When a 6-atom rhodium nucleus on the clean monoclinic HfO2(-111) surface (unreacted with the surface) is calculated with PBEsol (remark: the same calculation in r2SCAN+rVV10 missed its lab check), the energy of the heaped or upright form less the flat-lying form is -1.50 eV.
When a S(P) center in indium phosphide (with the pure elements as reservoirs) is calculated with rev-vdW-DF2 with HSE06 band edges (remark: not checked against measurements), the formation energy with Fermi level in mid gap is -0.71 eV and the most stable charge with Fermi level in mid gap is 1 e.
We ran ωB97M-V//ωB97X-D3(BJ) on the complex of SiCl3CH3 with Al(CH3)2Cl formed when SiCl4 and Al(CH3)3 exchange ligands in the gas phase (singlet) (remark: not checked against measurements) and found that its enthalpy at 298 K relative to the separated reactants is -134.1 kJ/mol.
We ran PBEsol ΔSCF on r2SCAN+rVV10 geometries on a surface Al atom (bonded to 6 Ni and 4 Al, and to Br of the adsorbate; 0.1 Å above the adsorbate-free surface's top heavy atom; one of 4 alike) beside intact adsorbed TiBr4 on bare NiAl(110) surface (coverage 1.08 per nm²) (remark: its lab check passed, but had no case like this) and found that its core-level Al 2p3/2 binding-energy shift (relative to the substrate's own line) is 0.35 eV.
We ran r2SCAN+rVV10 on Ti-doped polar orthorhombic ZrO2 (Pca2₁) with Ti on 6.25% of cation sites ((001) film at -3% biaxial strain, one quasi-random Zr30Ti2O64 cell, uniform polarization reversal with oxygen crossing the cation planes, through Pbcm) and found that its mean travel of the anions relative to the cations is 0.659 Å and its effective charge of an anion over its travel is -1.92 e.
We ran r²SCAN on a free-standing [110] NW (diameter 0.6 nm) of cubic tungsten in Im-3m (8 atoms per repeat) (remark: magnetic here, unlike the bulk, perhaps spuriously) and found that its largest atomic magnetic moment is 0.14 μB, its lowest atomic magnetic moment (negative if opposed to the largest) is 0.00 μB and its net sum of the atomic magnetic moments (per 8-atom cell) is 0.56 μB.
We ran HSE06-D3(BJ)//r2SCAN+rVV10 on the reaction Ga* + 3 F* + 2 Htfac(g) → Ga vacancy + GaF(tfac)2(g) + 2 HF(g) (tfac = trifluoroacetylacetonate) at a top Ga atom (originally bonded to 3 F and 2 O) on fluorinated β-Ga2O3(010), with 11.6 F per nm² (1.37 nm² cell) (remark: r2SCAN+rVV10 missed its lab check on which materials etch; the surface is metastable, as it has a lower form) and found that its overall reaction energy per atom removed is 3.34 eV.
When an ordered monolayer of the phosphonic acid C6H7O3P (R-PO(OH)2 → RPO3H* + ½ H2, R = phenyl) on pristine Mo(110) (3.58 molecules per nm², 1 per cell) is calculated with optB88-vdW on rev-vdW-DF2 geometries (remark: this kind of calculation missed its lab check; such changes were mostly too negative; noisy by about 0.05 eV), the change in work function on coating is -1.88 eV.
When B at the Ru/TiN coincidence phase boundary, (0001) plane of Ru against the Ti-terminated (111) plane of TiN (one solute atom per 1.01 nm², matched at 16:13 surface cells, rotated by 13.9°, TiN strained by 0.3% and 0.3%) is calculated with PBEsol (remark: the same calculation in r2SCAN missed its lab check; an idealized interface, with no sites tried inside the TiN; the conductor would break within itself first), the Rice-Wang change in the work of separation per solute atom (negative if embrittling) (solute on the TiN fracture surface) is 0.88 eV.
We ran ωB97M-V/C-PCM//B3LYP-D4 on the aqueous reaction H3PO4 + SiF(OH)2(NHSiH3) → SiH3(NH2) + SiF(OH)2(OP(O)(OH)2) (undissociated molecules at 1 mol/L in pure water, no explicit solvent) (remark: checked against only a few measurements) and found that its Gibbs energy of reaction at 25 °C is -25.5 kJ/mol.
When reacted TaCl5 (split into Cl4Ta (on Si and Ti) and Cl (on Ti)) on bare (001) surface of C54-TiSi2 (coverage 0.64 per nm²) is calculated with r2SCAN on r2SCAN+rVV10 geometries (remark: the thin slab distorts; the surface is metastable, as it has a lower form; other products may be lower), the work function with the adsorbate is 4.45 eV.
We ran RPBE//r2SCAN+rVV10 on the removal of one surface atom as AlF3(g) on Al2O3 (amorphous, initially bare) after HF adsorption to a surface coverage of 9.9 per square nanometer (1.11 nm² cell) (remark: not checked against measurements; a rebuilt layer, which a real surface needn't reach; an upper bound; one patch of a glass that a learned potential made; the slab may be too thin) and found that its removal energy (at the easiest site found, with any ligands taken from the surface) is 3.05 eV.
We ran DD-PBE0 on HSE06 geometries on the Ge(Si)-H(i) associate in beta-silicon nitride (charge 0, spin 1/2, about Cs symmetry, nucleus: N with 3 Si at 1.75 to 1.77 Å, 2.47 Å from the atom with the most spin) (remark: this charge is never the stable one) and found that its isotropic ¹⁴N hyperfine coupling a is 7.97 MHz, its axial ¹⁴N hyperfine coupling b (A∥ = a + 2b) is 4.34 MHz, its quadrupole coupling eQVzz/h of ¹⁴N is -1.68 MHz and its net spin on the atom (in its Voronoi cell) is 0.080 electrons.
We ran optB88-vdW//rev-vdW-DF2 on the reaction H2O* + Cl* → HCl* + OH* on Mo/Si-terminated tetragonal MoSi2(110) (remark: not checked against measurements) and found that its reaction energy (each species adsorbed separately) is 0.82 eV.
When an O atom (in C3H7O; bonded to C, and to Al of the surface) of reacted iPrOH (split into C3H7O (on Al) and H (on N)) on bare AlN(10-10) surface (coverage 1.08 per nm²) is calculated with PBEsol ΔSCF on r2SCAN+rVV10 geometries (remark: its lab check passed, but had no case like this; other products may be lower), the core-level O 1s binding energy (from the vacuum level of the adsorbate-free surface, calibrated to one measured line) is 535.56 eV.
When the reaction H2S(g) → S(surface) + H2(g) on initially clean Ni(111) after adsorption of 14.4 S atoms per nm² (0.62 nm² cell) is calculated with RPBE//r2SCAN+rVV10 (remark: r2SCAN+rVV10 missed its lab check; a rebuilt layer, which a real surface needn't reach; its electronic state is in doubt), the mean reaction energy (from zero up to this coverage) is -0.64 eV.
When perovskite SrTiO3 with 1 Ba for Sr in 4 formula units ((001) film at -3% biaxial strain, space group Cmm2, pseudocubic axes a ≤ b) is calculated with r2SCAN+rVV10 (remark: not checked against measurements; for one orientation of the dopants; omits the quantum motion that keeps real SrTiO3 non-polar; includes local shifts around the defects), the mean polar displacement of Ti along a is 0.000 Å, the mean polar displacement of Ti along b is 0.000 Å and the mean polar displacement of Ti along c is 0.184 Å.
When BMe3 adsorbed on hydroxylated monoclinic ZrO2(-111), with 4.5 bridging OH per nm² (coverage 0.75 per nm², intact) is calculated with r2SCAN+rVV10 (remark: a bond of the surface opens), the deformation energy of the surface is 0.34 eV, the deformation energy of the adsorbate is 1.43 eV, the interaction energy of the deformed adsorbate and surface is -2.84 eV and the nonlocal dispersion term of the adsorption energy is -0.50 eV.
We ran ωB97M-V/SMD//B3LYP-D4 on the second transition state in the aqueous cleavage of the Si-O bond of Si(CH3)3-OSiH3 (a cluster model of a low-k organosilicate) by NH2O⁻ (3 further explicit waters, etchant at 1 mol/L, associative path; at this point: Si-O breaks) and found that its Si-O Wiberg bond order (bond to the leaving group) is 0.20, its intrinsic atomic orbital charge on the central Si is 1.52 e and its intrinsic atomic orbital charge on the leaving O is -1.05 e.
We ran optB88-vdW//rev-vdW-DF2 on surface-bound CH2CCHC(CH2)OH on PtSi (011) in the b < a < c axis setting, Si-terminated (remark: the same calculation in rev-vdW-DF2 missed its lab check) and found that its adsorption energy (negative if bound) is -3.03 eV and its formation energy (against CH4(g), H2O(g) and H2(g)) is 4.63 eV.
When Mo-substitutional Ir in freestanding ML 2H-MoSe2 is calculated with HSE06, the most stable charge with Fermi level in mid gap is 0.00 e, the highest stable charge is 1 e and the lowest stable charge is -1 e.
When orthorhombic tungsten diiodide in Cmce is calculated with r2SCAN+rVV10//rev-vdW-DF2 (remark: not checked against measurements), the harmonic enthalpy of formation at 298 K (from solid W and I2 gas at 1 bar) is -0.476 eV/atom.
When a Ga atom (neighbours O at 1.82, 1.85 and 1.87 Å; nearest metal Zn at 2.81 Å; 1.49 Å from the defect) with the most spin in its sphere at an O vacancy (charge +1; the missing O was bonded to 1 In, 1 Ga and 1 Zn; nearest metals Ga at 1.5 Å, Zn at 2.0 Å, In at 2.4 Å, Zn at 3.0 Å and In at 3.6 Å) in amorphous InGaZnO4 of low density (5.24 g/cm³) is calculated with LAK on r2SCAN geometries (remark: a learned potential made the glass; this form is never the stable one in HSE06), the net s spin on the atom (in its PAW sphere) is 0.081 electrons, the net p spin on the atom (in its PAW sphere) is 0.096 electrons and the net d spin on the atom (in its PAW sphere) is 0.010 electrons.
We ran RPBE//r2SCAN+rVV10 on the reaction SiH2(g) + Cl* → SiH2Cl* (insertion in a surface bond) at a surface Ge atom next to Si on Cl-covered Si(001)-2×1 (2.36 nm² cell) (remark: not checked against measurements; a structure isn't fully relaxed) and found that its adsorption energy before reaction (negative if bound) is -1.10 eV and its reaction energy (from the separated reactants to the product) is -2.59 eV.
We ran r2SCAN on r2SCAN+rVV10 geometries on a free-standing Hf0.5Zr0.5O2 slab (parent phase: monoclinic P21/c, orientation: (110), cation layers: 8) (Hf and Zr in alternate planes, with 1 H2O taken up on each face per 38 Å² cell) (remark: not checked against measurements; sensitive to the arrangement of H) and found that its magnitude of the difference between its faces' vacuum levels is 0.09 eV.
When thermal Ir ALD on Ir(111) using Ir(EtCp)(CO)2 followed by O3 (doses: 10 Pa for 2 s then 100 Pa for 10 s, with 5 s purges) is calculated with a mean-field microkinetic model on r2SCAN+rVV10//rev-vdW-DF2 (worse than guessing on published processes) (remark: this model missed its lab check; the precursor already loosens a ligand as it lands; the model has no sink for the precursor's carbon, so any that stays limits growth; no sign that the precursor is stable; saturation is unsure, as dense layers rebuild the surface; near this end, may be a numerical spike), the highest temperature of the ALD window (scanned from 50 to 400 °C) is 400 °C.
When LiSr2Ge3 in Pnnm (r2SCAN structure, axes c < a < b) is calculated with r2SCAN + SOC + Boltzmann transport with a constant mean free path (remark: the same calculation in r2SCAN missed its lab check; so anisotropic that a polycrystal's value can lie far from the mean; numerically unsure, as it hardly conducts in one direction), the apparent carrier density from the size of the mean Hall coefficient at 295 K is 0.398 ×10²² cm⁻³.
When As substitution for Si at the (103)[010] symmetric tilt GB in C11b-type WSi2 (one solute atom per 1.00 nm²) is calculated with r²SCAN (remark: not checked against measurements), the segregation energy from a substitutional site in bulk WSi2 (negative if bound) (most stable site) is -0.31 eV.
When one He atom in non-crystalline ZrSiO4 (at one cell's bottleneck, in a ring of 2 Zr, 3 Si and 5 O atoms, centred 1.96 Å from the nearest atom of the undisturbed glass, closest contact He to O 2.18 Å) is calculated with PBE0-D3(BJ) on r2SCAN+rVV10 geometries (remark: the same calculation in r2SCAN+rVV10 missed its lab check on average over such films; a learned potential made the glass), the barrier to permeation (highest point of the easiest path through the glass, relative to the free gas) is 0.63 eV and the barrier to diffusion (highest point of the easiest path through the glass, relative to the lowest site) is 0.63 eV.
When *Al(CH3)3F → *Al(CH3)2F + *CH3 on the Al-terminated (110) facet of Al3Ti is calculated with rev-vdW-DF2 (remark: this method puts whole depositions too far uphill), the reaction energy (each species adsorbed separately) is -0.40 eV.
When the reaction CH3OH* → CH2OH* + H* on Al/Sc-terminated Al3Sc(111) is calculated with rev-vdW-DF2 (remark: not checked against measurements), the reaction energy (each species adsorbed separately) is 0.14 eV.
We ran HSE06 on an N vacancy in the near-interface region of a SiO2/Si3N4 heterostructure (6.2 Å into the amorphous Si3N4 from interface 2, at a site bonded to 3 Si) (remark: one site in one model; a metastable level; the glass itself may hold the carrier; a nearby site is lower; a lower state of another sort isn't counted; this method missed its lab check; includes rebonding) and found that its vertical level above valence band of amorphous Si3N4 (charge +2 to +1) is 2.59 eV, its relaxation energy after the vertical transition (charge +2 to +1) is 2.06 eV and its mass-weighted displacement ΔQ between the charge states (+2/+1) is 11.8 amu^½ Å.